Simulation summary

| compound | space group | system | theory | remark | result | experiment |
|---|---|---|---|---|---|---|
| trigonal SnSi5 | P3m1, trigonal | - | GFN1-xTB (tight binding) | - | shear modulus (Hill average) 35.00 GPa; Young's modulus (Hill average) 91.08 GPa; elastic constant C11 124.6 GPa; elastic constant C12 51.69 GPa; elastic constant C13 45.93 GPa; elastic constant C33 151.5 GPa | - |
| monoclinic SbO2 | C2/m, monoclinic | - | HSE06+D3(BJ) | - | energy of formation -0.82 eV/atom | Sb2O4 (phase not stated): formation enthalpy -907.5 kJ/mol (298 K) |
| tetragonal Au2CdSnSe4 | I-42m, tetragonal | - | HISS | - | volume 27.2 Å³/atom | - |
| beta-NaFeO2-type ZnGeN2 | - | -2% axial strain in the [100] direction | DFT (r2SCAN) | - | lowest optical phonon at the zone centre (negative if imaginary) 130.8 cm⁻¹; mean electronic relative permittivity 5.492; long-wavelength refractive index (mean over directions) 2.343 | ZnGeN2 (Pna21): refractive index 2.34 (film, at 632.8 nm, in the basal plane, TM guided mode, assumed to be n_y) |
| NaMgBiO4 | I-4 | at 20 GPa | hybrid DFT (HSE06) | - | lattice constant a 5.308 Å; lattice constant c 5.672 Å; density 6.655 g/cm³; mean distance to the nearest neighbour 1.952 Å; mean distance from the Bi site to its 4 nearest neighbours 1.971 Å | - |
| tetragonal NiPtAl2 | P4/mmm, tetragonal | +1.6% axial strain in the [001] direction | rVV10 | - | calculated band gap 0.00 eV | - |
| orthorhombic Cs2CaS2 | Ibam, orthorhombic | - | DFT (r2SCAN) | - | highest zone-centre vibration of the computed cell 309.2 cm⁻¹ | - |
| orthorhombic Cd2Zn2S3Se | Cmm2, orthorhombic | +2.4% axial strain in the [010] direction | DFT (r2SCAN) | without LO-TO splitting | top optical phonon 291 cm-1 | - |